monoclinic zirconia in P2₁/c, no. 14, Hᵢ-Y_Zr complex, charge -1, spin 1/2, about C1 symmetry, nucleus: Zr with 7 O at 2.08 to 2.26 Å, 3.24 Å from the atom with the most spin by HSE06 (remark: hardly checked against measurements for such a metal; this charge is never the stable one; much of the isotropic part may be the PAW potential's error; the isotropic part is numerically unsure by about 3 MHz; the orbital term is left out, and may be large; the isotropic part lacks core polarization) → principal ⁹¹Zr hyperfine value (smallest in size) 17.7 MHz, principal ⁹¹Zr hyperfine value (middle in size) 33.9 MHz, principal ⁹¹Zr hyperfine value (largest in size) 38.6 MHz
lone C ad-atom on Pd(100) by GGA-PBEsol (remark: the same calculation in r2SCAN+rVV10 missed its lab check on barriers; the saddle lies beneath the surface) → hopping diffusion barrier in the easiest direction 1.250 eV
rhodium silicide in Pnma, no. 62, vanadium hopping between interstitial positions, lattice parameters b < a < c by RPBE on r2SCAN geometries (remark: not checked against measurements) → migration barrier (along [010]) 0.74 eV, migration barrier (within the (100) plane) 0.78 eV, migration barrier (in all three dimensions) 1.05 eV, solution energy at the highest saddle (against bulk V) 3.63 eV
subsurface N_i in W(100), 1.2 N nm⁻², minimum-energy site for 2.15 Å ≤ depth ≤ 4.3 Å by BEEF-vdW on rescaled rev-vdW-DF2 geometries (remark: the same calculation in rev-vdW-DF2 missed its lab check on pure metals) → absorption energy (N taken from gaseous NH3 minus 3/2 H2, negative if exothermic) 2.04 eV, energy relative to N on the surface 3.14 eV